Computed values

Na2SrP4O12 [P4/nbm], at 600 K | DFT-r2SCAN | median mean free path of heat-carrying phonons 2.8 nm | v_median of heat-carrying phonons 2.6 km s⁻¹ | median relaxation time τ of the heat carriers 1.2 ps
MgNi2O4 [I41/a], at 300 K | r2SCAN+U | median mean free path of heat-carrying phonons 94 nm | v_median of heat-carrying phonons 4.1 km s⁻¹ | median relaxation time τ of the heat carriers 20 ps
orthorhombic MgZn₂CrN₄ [Pmn2₁, no. 31], at 600 K | DFT-r2SCAN | median mean free path of heat-carrying phonons 93 nm | v_median of heat-carrying phonons 3.5 km s⁻¹ | median relaxation time τ of the heat carriers 25 ps
3C-carborundum, at 600 K | DFT-r2SCAN | median mean free path of heat-carrying phonons 130 nm | v_median of heat-carrying phonons 7.0 km s⁻¹ | median relaxation time τ of the heat carriers 19 ps
Ca2N2F [C2/c], at 600 K | DFT-r2SCAN | median mean free path of heat-carrying phonons 11 nm | v_median of heat-carrying phonons 3.3 km s⁻¹ | median relaxation time τ of the heat carriers 3.1 ps
rhombohedral FeGaF₆ [R3̄, no. 148], at 300 K | r2SCAN+U | median mean free path of heat-carrying phonons 19 nm | v_median of heat-carrying phonons 3.2 km s⁻¹ | median relaxation time τ of the heat carriers 5.7 ps
Heusler Co₂MnSn, at 600 K | DFT-r2SCAN | median mean free path of heat-carrying phonons 12 nm | v_median of heat-carrying phonons 2.5 km s⁻¹ | median relaxation time τ of the heat carriers 4.6 ps
monoclinic Tl₂Cu₂NpS₄ [C2/m, no. 12], at 300 K | DFT-r2SCAN | median mean free path of heat-carrying phonons 4.3 nm | v_median of heat-carrying phonons 1.3 km s⁻¹ | median relaxation time τ of the heat carriers 4.6 ps